Computed values

K2HgF6 in P-3m1
functional: DFT-r2SCAN
shortest Hg–F bond length: 2.08 Å
shortest K–F bond length: 2.77 Å

orthorhombic Cs$_2$AgBi in Cmcm
functional: r²SCAN+rVV10
shortest Ag–Bi bond length: 2.76 Å
shortest Cs–Ag bond length: 3.89 Å

monoclinic La$_8$CoNi$_2$Ir in P2/m
functional: DFT-r2SCAN
shortest La–Co bond length: 2.71 Å
shortest La–Ni bond length: 2.77 Å
shortest La–Ir bond length: 2.84 Å

rhombohedral YTiAs$_2$ in R$\bar{3}$m
functional: DFT-r2SCAN
shortest Ti–As bond length: 2.64 Å
shortest Y–As bond length: 2.85 Å

triclinic C$_{14}$H$_{15}$ClN$_4$O in P$\bar{1}$
functional: r²SCAN+rVV10
shortest H–N bond length: 1.02 Å
shortest C–H bond length: 1.08 Å
shortest C–O bond length: 1.23 Å
shortest C–N bond length: 1.31 Å
d$_{NN}$(C–C): 1.39 Å
shortest C–Cl bond length: 1.75 Å

monoclinic KFe$_2$Br$_8$ in C2/m
functional: r²SCAN+U+rVV10
shortest Fe–Br bond length: 2.33 Å
shortest K–Br bond length: 3.24 Å

trigonal CsPtCuH$_6$ in P312
functional: DFT-r2SCAN
shortest Pt–H bond length: 1.66 Å
shortest Cu–H bond length: 1.84 Å
shortest Cs–H bond length: 2.86 Å

orthorhombic ScZrAl$_2$ in Pmma
functional: DFT-r2SCAN
d$_{NN}$(Al–Al): 2.72 Å
shortest Sc–Al bond length: 2.99 Å
shortest Zr–Al bond length: 2.99 Å

trigonal KLiNpF$_6$ in P$\bar{3}$1c
functional: DFT-r2SCAN
shortest Li–F bond length: 2.06 Å
shortest Np–F bond length: 2.17 Å
shortest K–F bond length: 2.66 Å

tetragonal Mg$_4$TiPt$_5$ in P4/mmm
functional: DFT-r2SCAN
shortest Mg–Pt bond length: 2.72 Å
shortest Ti–Pt bond length: 2.72 Å

LaSiBO5 in P31
functional: DFT-r2SCAN
shortest B–O bond length: 1.44 Å
shortest Si–O bond length: 1.60 Å
shortest La–O bond length: 2.41 Å

monoclinic C$_{10}$H$_{20}$O$_6$ in P2$_1$
functional: r²SCAN+rVV10
shortest H–O bond length: 0.98 Å
shortest C–H bond length: 1.09 Å
shortest C–O bond length: 1.40 Å

MnRuP in P21/c
functional: DFT-r2SCAN
shortest Mn–P bond length: 2.29 Å
shortest Ru–P bond length: 2.35 Å

tetragonal CsOsRhP$_2$ in I$\bar{4}$m2
functional: DFT-r2SCAN
shortest Os–P bond length: 2.33 Å
shortest Rh–P bond length: 2.33 Å
shortest Cs–P bond length: 3.69 Å

monoclinic Rb$_3$PuO$_4$ in P2/c
functional: DFT-r2SCAN
shortest Pu–O bond length: 2.05 Å
shortest Rb–O bond length: 2.69 Å

monoclinic Eu$_2$MgTaO$_6$ in P2$_1$/c
functional: DFT-r2SCAN
shortest Ta–O bond length: 1.99 Å
shortest Mg–O bond length: 2.07 Å
shortest Eu–O bond length: 2.38 Å

hexagonal CeIr$_3$ in P6$_3$/mmc
functional: DFT-r2SCAN
d$_{NN}$(Ir–Ir): 2.63 Å
shortest Ce–Ir bond length: 3.03 Å

Y4InGa3 in Pmm2
functional: DFT-r2SCAN
d$_{NN}$(Ga–Ga): 2.62 Å
shortest In–Ga bond length: 2.72 Å
shortest Y–Ga bond length: 3.06 Å
shortest Y–In bond length: 3.11 Å

triclinic C$_2$H$_4$CdN$_8$O$_2$ in P$\bar{1}$
functional: r²SCAN+rVV10
shortest O–H bond length: 0.98 Å
d$_{NN}$(N–N): 1.31 Å
shortest C–N bond length: 1.33 Å
shortest Cd–N bond length: 2.26 Å

MgPd3Au12 in P4/mmm
functional: DFT-r2SCAN
d$_{NN}$(Au–Au): 2.87 Å
shortest Pd–Au bond length: 2.87 Å
shortest Mg–Au bond length: 2.89 Å

Na5CoO2(CO3) in P2
functional: r²SCAN+U
shortest C–O bond length: 1.28 Å
shortest Co–O bond length: 1.78 Å
shortest Na–O bond length: 2.26 Å

tetragonal In$_{12}$Bi$_3$Sb in P4/mmm
functional: r²SCAN+rVV10
shortest In–Bi bond length: 3.28 Å
d$_{NN}$(In–In): 3.28 Å
shortest In–Sb bond length: 3.28 Å

triclinic PdCrTe$_6$ in P$\bar{1}$
functional: r²SCAN+rVV10
shortest Cr–Te bond length: 2.64 Å
shortest Pd–Te bond length: 2.73 Å

CaMg3Pt2 in C2/m
functional: DFT-r2SCAN
shortest Mg–Pt bond length: 2.54 Å
shortest Ca–Pt bond length: 3.25 Å